AgO12P3V2 (No. 167) | r²SCAN+U | energy separation to the next valence band of the same spin 0.00 eV
Ta2CrRu5B2 (P4/mbm) | r²SCAN | formation energy -0.47 eV per atom
CsV(PO4)2 (C2/m) | r²SCAN shifted to the HSE06 gap | theoretical offset of the absorption onset above the band gap 0.24 eV | photon energy hν at the 10 per micron onset of direct absorption 2.70 eV | direct contribution to the absorption coefficient at 589 nm 0.00 per μm | ideal solar conversion efficiency of a 0.5 micron thick PV cell without phonon-assisted absorption 12.0 %
Dy(IO3)3·2H2O (No. 2) | r²SCAN+rVV10 | hole effective mass at 11 degrees from the crystallographic a direction 2.9 m_e | effective mass of holes at 8° to the b-axis 13 m_e | hole effective mass at 3° from the normal to the ab plane 44 m_e
Sr6AuSn2 (P21/c), 119Sn Mössbauer spectrum | r²SCAN | Sn IS vs. CaSnO3 or SnO2 2.00 mm/s | Sn Mössbauer ΔE_Q 0.67 mm/s | electric field gradient V_zz at Sn -7.90 ×10²¹ V/m² | quadrupole asymmetry parameter for tin 0.42
TaNb14Sb (P4/mmm) | r²SCAN | ε_2^inter(3 eV) 20 | ε_2^inter(5 eV) 17
C6H8Br2HgN2 (P-1) | r²SCAN+rVV10 | average Bader volume per N atom 15.3 Å3 | average Bader volume per H atom 6.5 Å3 | average Bader volume per Hg atom 22.3 Å3 | average Bader volume per C atom 9.4 Å3 | average Bader volume per Br atom 35.9 Å3
Au3Ca2Ga4Pd (No. 115) | r²SCAN | ω_p 5.16 eV | Fermi-surface rms average of v_F 7.23 ×10⁵ m/s | resistivity–mean free path product (ρλ) 14.0 ×10⁻¹⁶ Ω m² | minimum plasma frequency 2.48 eV | maximum Drude plasma frequency 6.07 eV | ρ × λ (best axis) 10.2 ×10⁻¹⁶ Ω m²
AsO6Y3 (No. 36) | r²SCAN | c-axis hole effective mass 1.2 m_e | b-axis hole mass m_h,b 14 m_e | hole effective mass along [100] 16 m_e
Co2Fe6Mn (No. 12) | r²SCAN | electric field gradient V_zz at Mn -0.25 ×10²¹ V/m² | quadrupole asymmetry parameter for manganese 0.06 | magnitude of the Mn quadrupole coupling constant 1.99 MHz | highest ν_NQR(Mn) 0.598 MHz | electric field gradient V_zz at Co 1.38 ×10²¹ V/m² | quadrupole asymmetry parameter for cobalt 0.31
Al6AuPd5 (No. 65) | r²SCAN | ω_p 7.46 eV | Fermi-surface rms average of v_F 10.8 ×10⁵ m/s | resistivity–mean free path product (ρλ) 9.79 ×10⁻¹⁶ Ω m² | minimum plasma frequency 7.30 eV | maximum Drude plasma frequency 7.66 eV | ρ × λ (best axis) 9.28 ×10⁻¹⁶ Ω m²
Al4AuCu3Y2 (No. 115) | r²SCAN | C_abs/V of a small sphere in water (400–700 nm) 25 μm²/μm³ | C_abs/V of a small sphere in water (700–1350 nm) 4.7 μm²/μm³